Calculated properties

| Compound | Symmetry | Case | Theory | Remark | Result |
|---|---|---|---|---|---|
| In3Ga2AlN6 | P3m1 | - | PBE | doubtful: it includes the strain energy of another functional's geometry | energy of formation -0.35 eV/atom |
| Ge5C3 | P-43m | under uniaxial strain of -1% in the [001] direction | PET-OMat-S (machine-learned potential) | without LO-TO splitting | top optical phonon 600 cm-1 |